First-principles data

formula	space group	case	experimental value	functional	remark	result
monoclinic Hg₃In₃As₂PSe₃	Cm, monoclinic	+3% biaxial strain parallel to (010)	-	DFT-r2SCAN	-	volume 29.5 Å³ per atom
rhombohedral VGaF₆	R-3, rhombohedral	-	-	LDA+U	-	net moment 0.25 μB per atom
orthorhombic Ba₂PtAu	Amm2, orthorhombic	-	-	BEEF-vdW	-	energy of formation -0.83 eV per atom
orthorhombic Ti₂V₂CN₃	Cmmm, orthorhombic	-	-	r²SCAN+rVV10	-	volume 9.1 Å³ per atom
orthorhombic In₄GaPAs₄	Imm2, orthorhombic	-	-	optPBE-vdW	-	volume 28.1 Å³ per atom
monoclinic Hf₁₀PbSi	C2/m, monoclinic	-	-	HSE12s	-	volume 21.8 Å³ per atom
triclinic Ga₄In₂N₂Sb₃As	P1, triclinic	-	-	DFT-PBEsol	-	longitudinal speed of sound in a polycrystal 4.404 km/s; transverse speed of sound in a polycrystal 2.400 km/s; elastic Debye temperature 283.1 K
PtAg5	Cmmm	-	-	DFT-PBEsol	-	density 12.48 g/cm³; mean distance to the nearest neighbour 2.822 Å; lattice constant a 4.058 Å; lattice constant b 11.99 Å; lattice constant c 4.016 Å; mean distance from the Ag site to its 12 nearest neighbours 2.846 Å
TaIrPtAl	R3m	-	-	AM05	doubtful: it includes the strain energy of another functional's geometry	energy of formation -0.55 eV per atom
hexagonal SrAuP	P-6m2, hexagonal	-	-	SevenNet-l3i5 (machine-learned potential)	-	volume 23.9 Å³ per atom
triclinic SnHfSiGeO₇	P1, triclinic	-	-	DFT-r2SCAN	without LO-TO splitting	top optical phonon 953 cm⁻¹
rhombohedral In₂Ga₃P₃As₂	R3m, rhombohedral	+0.5% biaxial strain parallel to (11-20)	-	HSE03	-	volume 23.8 Å³ per atom
cubic PbTaO₃	Pm-3m, cubic	-	-	DFT (LDA)	-	energy of formation -2.41 eV per atom
orthorhombic ScRhCoCd	Imm2, orthorhombic	-	-	optB86b-vdW	-	net moment 0.00 μB per atom
cubic ScFe	Pm-3m, cubic	-	-	PBEsol+SOC	-	net moment 0.36 μB per atom
rhombohedral CdAl₄P₄Te	R3m, rhombohedral	-	-	DFT-HSE06	-	calculated band gap 0.87 eV
Ti2Ir2RhPt3	Fmmm	-	-	DFT-HSE06	-	calculated band gap 0.00 eV
tetragonal Nb₃Mn₂Fe	P4/mmm, tetragonal	-	-	DFT-r2SCAN	-	density of states within about 0.2 eV of the Fermi level 0.582 states/eV per atom; spin polarisation near the Fermi level 45.76 %; shear modulus (Hill average) 86.07 GPa; Young's modulus (Hill average) 227.5 GPa; elastic constant C11 391.8 GPa; elastic constant C12 120.0 GPa
orthorhombic GaAlAs₂	Pmm2, orthorhombic	-	-	PET-OMAD-S (machine-learned potential)	-	shear modulus (Hill average) 36.68 GPa; Young's modulus (Hill average) 92.70 GPa; Poisson's ratio (Hill average) 0.264; Vickers hardness (empirical estimate) 5.538 GPa; longitudinal speed of sound in a polycrystal 5.049 km/s; transverse speed of sound in a polycrystal 2.860 km/s
half-Heusler YPdSb	F-43m	-3.6% biaxial strain in the (001) plane	-	LDA (VWN)	doubtful: the gap is so narrow that the bands may be crossed or inverted	calculated smallest direct gap 0.850 eV
monoclinic AlInGaBAs₄	Pm, monoclinic	-	-	DFT-r2SCAN	-	lattice constant a 5.658 Å; lattice constant b 3.896 Å; lattice constant c 7.834 Å; density 5.019 g/cm³; mean distance to the nearest neighbour 2.303 Å; β of the conventional cell 90.05 °
orthorhombic ScPt₂Zn	Fmmm, orthorhombic	-	-	DFT-r2SCAN	-	calculated band gap 0.00 eV
orthorhombic RbCsNa₂SeS	Imm2, orthorhombic	-	-	DFT-HSE06	-	mean electron mass 0.27 electron masses
L12 TiPd3	Pm-3m	-1.5% uniaxial strain along [111]	-	DFT-r2SCAN	-	energy relative to the unstrained cell 3.159 meV/atom; uniaxial stress, positive in tension -4.643 GPa
tetragonal LiSr₂NSe	P4/mmm, tetragonal	-	-	TPSS	-	energy of formation -1.18 eV per atom
monoclinic Pt₂Cu₂AsPS₄	Cm, monoclinic	at p = 8 GPa	-	DFT-PBEsol	-	lowest optical phonon at the zone centre (negative if imaginary) 82.77 cm⁻¹
tetragonal Rb₂LiOCl	P4/mmm, tetragonal	-	-	DFT-r2SCAN	-	volume 24.0 Å³ per atom
monoclinic Sn₆SiGe₅	Cm, monoclinic	-	-	DFT-HSE06	-	energy of formation 0.05 eV per atom
rhombohedral In₅N₃As₂	R-3m, rhombohedral	-	-	HISS	-	volume 16.0 Å³ per atom
BaSn2S3	P-3m1	-	BaSn2S3 (β, orthorhombic): density = 4.819 g/cm³ (powder, experimental, below X-ray density)	DFT-r2SCAN	-	density 4.737 g/cm³; mean distance to the nearest neighbour 2.992 Å; lattice constant a 4.275 Å; lattice constant c 10.43 Å; mean distance from the Ba site to its 6 nearest neighbours 3.130 Å
rhombohedral Hf₂VS₃Se₃	R3, rhombohedral	-	-	DFT-HSE06	-	calculated band gap 0.00 eV
tetragonal LiZrBi	P4/nmm, tetragonal	-	-	DFT-PBEsol	-	density 7.227 g/cm³; mean distance to the nearest neighbour 2.963 Å; lattice constant a 4.321 Å; lattice constant c 7.559 Å; mean distance from the Li site to its 5 nearest neighbours 3.048 Å